With r2SCAN+rVV10, we obtain for GdSc<sub>23</sub>Te<sub>12</sub>S<sub>24</sub> in Pmm2 a shear modulus of 33 GPa and a Young's modulus (Y) of 83 GPa.